Calculated properties

| Formula | Space group | System | Theory | Remark | Result |
|---|---|---|---|---|---|
| CGeNb₃ | Cmcm | - | DFT-r2SCAN | - | shear modulus G 111 GPa; Young's modulus (Y) 285 GPa |
| MgMo₂O₄ | Fd3̄m | temperature: 300, mass of: Mg, mass: 40.1 | Boltzmann equation in r2SCAN+U, with Mg's mass set to 40.1 | - | mean fractional linewidth ⟨Γ/ω⟩ at T = 300 K from the phonon BTE (r2SCAN+U, one element assigned a different mass) 0.80 %; off-diagonal fraction of the phonon thermal conductivity at 300 K in an r2SCAN+U BTE calculation with the mass of one atomic species changed 1.00 %; ratio of four-phonon to total scattering for heat-transporting modes at T = 300 K in an r2SCAN+U BTE calculation with the mass of one atomic species altered 18.0 %; phonon mean free path at 50% cumulative lattice thermal conductivity at 300 K (BTE, r2SCAN+U, one element's mass changed) 171.0 nm |
| Ba₂IrZn | R3m | - | the Boltzmann equation for a metal (r2SCAN, scaled by Ziman's formula, with PBEsol's spin-orbit correction) | - | phonon contribution to the resistivity at 77 K from Ziman's formula with the r2SCAN functional and any spin-orbit coupling (SOC) correction 12.74 μΩ-cm |
| AuHfRh₂ | P4/mmm | - | DFT-r2SCAN | the magnetic order is undecided | magnetization M 0.10 μ_B/atom |
| ThTa2O7 | C2/m | - | r2SCAN+rVV10 | - | ρ_calc 9.46 g/cc; energy relative to competing phases -21 meV per atom; atomisation energy per atom 7.79 eV/atom |
| CGaHf₂ | P6₃/mmc | temperature: 300 | Boltzmann equation in r2SCAN+rVV10 | - | ⟨Γ/ω⟩ (phonon BTE, r2SCAN, 300 K) 1.56 %; relative coherence contribution to the lattice thermal conductivity at 300 K (BTE, r2SCAN) 0.85 % |
| Ag₂GeMgS₄ | I4̄ | - | AMSET without the carriers' screening of phonons (r2SCAN's bands fitted to HSE06's, with spin-orbit coupling) | - | POP share of the total electron scattering rate at 900 K (pure crystal) 91 %; best-to-worst-axis S²σ ratio at 900 K from AMSET, at the electron concentration that maximizes the best-axis S²σ 1.0; AMSET-calculated best-axis power factor (PF) at 900 K, maximized over electron concentration 4.5 μW/(cm K²); AMSET n-type conductivity at 900 K for n = 10¹⁹ cm⁻³ 53 S/cm; AMSET-calculated mobility at 900 K for an electron concentration of 10¹⁹ cm⁻³ 33 cm² V⁻¹ s⁻¹ |
| CaCu₂O₆Sc₂ | C2/m | - | r2SCAN+U | - | formation enthalpy -2.43 eV/atom |
| Ba₄Bi₂O | I4mm | - | r2SCAN+rVV10 | - | shear modulus G 20 GPa; Young's modulus (Y) 50 GPa |
| Cs₂O₅Ti₂ | C2/m | (001) facet | DFT-r2SCAN | - | ionization potential 4.65 eV |
| O₆Pa₂Pr | P3̄m1 | (0001) facet | DFT-r2SCAN | - | work function φ 2.96 eV |
| antiperovskite Mn3RhN | Pm-3m | - | r2SCAN, for the best-conducting or the mean polarisation | above a zero of ε1 at 0.87 eV that is too damped to count | lowest plasmon energy ħω_p (highest-conductivity or averaged polarization) 18.39 eV |
| O₄SiV₂ | Fd3̄m | - | r2SCAN+U | - | formation enthalpy -2.61 eV/atom |
| AsCoV | Pnma | - | DFT-PBEsol | - | max. atomic moment 0.75 μ_B; spontaneous magnetization 0.00 T; magnitude of the spin polarization at the Fermi level 0.00 %; ferromagnetic stabilization energy relative to the lowest competing magnetic order -5 meV per magnetic atom |
| In₂P₄SnZn | I4̄ | temperature: 300 | DFT-r2SCAN | - | c-axis κ_lat at 300 K from first-principles Boltzmann transport (r²SCAN) 38.22 W m-1 K-1 |
| Fe₂Si₂Y | I4/mmm | - | r2SCAN+rVV10 | - | magnetization M 1.00 μ_B/atom |
| AlRu₂Sc | Fm3̄m | - | DFT-r2SCAN | - | volume 14.7 A^3/atom |
| B2 ScAg | Pm-3m | - | DFT-r2SCAN | - | ρ_calc 6.37 g/cc; energy relative to competing phases -22 meV per atom; atomisation energy per atom 3.71 eV/atom; total density of states (TDOS) at E_F 0.68 per eV per atom |
| Bi₂La₃Te | Immm | - | DFT-PBEsol | - | e-ph-limited resistivity at 300 K, minimised over current direction 25.58 μΩ-cm; ρ_max/ρ_min over crystal directions 1.05; Ziman resistivity ρ_e-ph at T = 77 K 5.24 μΩ-cm; relative temperature coefficient of the electron-phonon resistivity, d(ln ρ)/dT, at 300 K 0.346 % per K; τ_Drude(300 K) 17.6 fs; DFT-PBEsol intraband plasma frequency 3.25 eV |
| Pd5AlP | P4/mmm | - | DFT-r2SCAN | - | magnetization M 0.00 μ_B/atom |
| C14 Laves phase Mn₂Th | - | - | DFT-r2SCAN | - | formation enthalpy -0.02 eV/atom |
| ZnGaSnSb3 | I-42d | - | HSE06 with spin-orbit coupling | - | offset of the lowest direct bandgap above the fundamental bandgap (HSE06 hybrid functional with spin–orbit interaction) 0.00 eV; HSE06 band gap reduction due to spin-orbit coupling 0.25 eV |
| antifluorite Be₂C | - | - | r2SCAN+rVV10 | - | bulk modulus 208 GPa |
| BaBi₂ | P2₁/m | compare: mixture | LDA against the same mixture relaxed again | - | LDA decomposition energy (compound minus competing-phase mixture) -12 meV per atom |
| CuF₆In | R3̄ | - | r2SCAN+U | - | magnetization M 0.00 μ_B/atom |
| GdInIr | P6̄2m | - | DFT-r2SCAN | the magnetic order is undecided | magnetization M 0.00 μ_B/atom |
| CdAsP | Pna21 | - | DFT-r2SCAN | - | r2SCAN high-frequency relative permittivity 9.64 |
| hexagonal Li₂O₂ | - | - | strained cells' stresses (r2SCAN) | - | longitudinal modulus C_L as entered in AMSET 158 GPa |
| DyV2Fe10 | Immm | (013) surface | DFT-r2SCAN | - | E_surf 2.33 J/m² |
| Fe3GaSn2 | P6/mmm | - | DFT-r2SCAN | - | volume 17.1 A^3/atom |
| Sr5(AsO4)3F | P63/m | - | DFT-r2SCAN | - | energy separation to the next conduction band at the CBM 1.64 eV; minimum energy spacing between the highest and second-highest valence bands near the band edge 0.00 eV; smallest principal effective mass of holes 7.59 m0; maximum eigenvalue of the hole effective-mass tensor 22.74 m0; absolute VBM offset between spin channels 0.00 eV; energy separation between the highest and second-highest valence bands at the VBM k-point 0.06 eV |
| Mo₃Si₃W₂ | Ibam | (121) facet | DFT-r2SCAN | - | E_surf 2.49 J/m² |